Computed values

compound  symmetry  case  functional  result
CaHfN2  R-3m  (10-14) surface, against: water  HSE06, with the vacuum from r²SCAN  ionisation energy by HSE06 3.81 eV; electron affinity by HSE06 2.36 eV
orthorhombic zinc germanium nitride  Pna2_1, no. 33  -  DFT-r2SCAN  energy of formation -0.34 eV/atom
Ta14Re2PdSe2  I4/mmm  -  r²SCAN+rVV10  spin polarisation of the current, negative for the minority spin 0.0 %
Fe7Sn  Im-3m, no. 229  -  DFT-r2SCAN  theoretical band gap 0.00 eV
Ra2BaAg3P3  P-62m, no. 189  -  r²SCAN+rVV10  energy of formation -0.80 eV/atom
Cs4NiPtSb4  C2/m, no. 12  -  DFT-r2SCAN  volume 39.0 Å³/atom
MgPd2H  P6_222, no. 180  -  DFT-r2SCAN  density 7.85 g/cm³; cohesive energy 3.51 eV/atom; states at Fermi level 0.19 per eV per atom
NaGeB6P  Amm2, no. 38  -  DFT-r2SCAN  theoretical band gap 0.00 eV